CuBiPCl in Pmn2$_{1}$ by PBEsol → density 6.376 g/cm³, mean distance to the nearest neighbour 2.356 Å, lattice constant a 3.961 Å, lattice constant b 9.688 Å, lattice constant c 4.600 Å, mean distance from the Cu site to its 4 nearest neighbours 2.318 Å